When one HCl molecule in amorphous organosilicate dielectric (SiCOH) averaging 0.33 methyl groups per silicon atom (simulated as Si30C10O55H30) (closest guest–host pair H···H at 2.37 Å, in one cell's bottleneck centred 1.31 Å from the nearest atom of the glass without the guest) is calculated with transition-state theory on r2SCAN+rVV10 (remark: not checked against measurements; the glass is a bond-switching model; what the saddle joins is unconfirmed; a lower path may be missing; the top is approximate, as no saddle converged; uncertain by an order of magnitude or more; a real film may be far more permeable), the log₁₀ gas permeability in mol·m/(m²·s·Pa), that cell, dilute limit, 200 °C is -20.6 and the log₁₀ gas permeability in mol·m/(m²·s·Pa), that cell, dilute limit, 400 °C is -18.8.

We ran transition-state theory on PBE0-D3(BJ) on r2SCAN+rVV10 geometries on one H2 molecule in amorphous SiO2 of low density (remark: not checked against measurements; the glass is a bond-switching model; may be far too high, as there is hardly a barrier; uncertain by an order of magnitude or more; a real film may be far more permeable; in some cells the top is approximate, as no saddle converged, or one of the path's saddles is unconfirmed, so the barrier may be too low) and found that its log10 of the permeation coefficient in mol/(m·s·Pa) (low-pressure limit, 25 °C, median of 5 cells) is -11.6, its log10 of the permeation coefficient in mol/(m·s·Pa) (low-pressure limit, 200 °C, median of 5 cells) is -11.7, its log10 of the permeation coefficient in mol/(m·s·Pa) (low-pressure limit, 400 °C, median of 5 cells) is -11.7 and its log10 of the permeation coefficient in mol/(m·s·Pa) (low-pressure limit, 900 °C, median of 5 cells) is -11.6.

When one Ar atom in H-containing amorphous SiOCN (11 at.% H, simulated as Si40O40N18C10H14) (bottleneck ring of one model cell (11 Si, 2 C, 2 N, 7 O), center-to-nearest-atom distance 2.28 Å in the undisturbed glass, minimum contact distance 2.42 Å (Ar···H)) is calculated with transition-state theory on r2SCAN+rVV10 (remark: not checked against measurements; the glass is a bond-switching model; may hold only below about 10^5 Pa; uncertain by an order of magnitude or more; a real film may be far more permeable), the log₁₀ gas permeability in mol·m/(m²·s·Pa), that cell, dilute limit, 25 °C is -19.0.